Calculated properties

- monoclinic AgCoCuLa₂ (P2₁/m, #11): DFT (r2SCAN) mean Bader basin volume V_Bader of La 26.6 Å3, mean Bader basin volume V_Bader of Co 19.4 Å3, mean Bader basin volume V_Bader of Cu 18.5 Å3, mean Bader basin volume V_Bader of Ag 27.3 Å3
- monoclinic Na₂Pu₂Se₆Ti (C2/m, #12): r2SCAN+rVV10 mean Bader basin volume V_Bader of Na 9.6 Å3, mean Bader basin volume V_Bader of Pu 21.1 Å3, mean Bader basin volume V_Bader of Ti 10.2 Å3, mean Bader basin volume V_Bader of Se 36.0 Å3
- Ho2Pd2Pb (P4/mbm): DFT (r2SCAN) mean Bader basin volume V_Bader of Ho 16.3 Å3, mean Bader basin volume V_Bader of Pd 23.6 Å3, mean Bader basin volume V_Bader of Pb 29.8 Å3
- monoclinic Cl₆Hg₃SnTe₂ (C2/m, #12): r2SCAN+rVV10 mean Bader basin volume V_Bader of Hg 28.2 Å3, mean Bader basin volume V_Bader of Sn 12.4 Å3, mean Bader basin volume V_Bader of Te 35.8 Å3, mean Bader basin volume V_Bader of Cl 29.9 Å3